[r2SCAN+rVV10 with HSE06 band edges] GaTeCl in Pnnm, N on Te's site (remark: further charges may be stable): charge-state transition level (0/-) referenced to the VBM = 0.83 eV, charge-state transition level (0/-) under the CBM = 2.20 eV
[DFT-r2SCAN] YGa2 in P6/mmm, (10-10) surface, ending in half a plane of Y over Ga: surface relaxation Δz of the outer Y atoms (relative to the slab center, outward positive) = -0.19 Å
[r2SCAN+rVV10 with HSE06 band edges] ordered Hg₀.₇₅Cd₀.₂₅S in Pmn2₁, Li on the Hg site, under growth conditions most conducive to the defect, on the 2a site at (0, 0.17, 0): energy of defect formation with the Fermi level at the gap centre = 0.37 eV
[r2SCAN with HSE06 band edges] barium calcium carbonate (BaCa(CO₃)₂) in P2₁/m, Ca self-interstitial (remark: further charges may be stable): charge-state transition level (2+/+) referenced to the VBM = 3.53 eV, charge-state transition level (2+/+) under the CBM = 3.19 eV, charge-state transition level (+/0) referenced to the VBM = 4.08 eV, charge-state transition level (+/0) under the CBM = 2.64 eV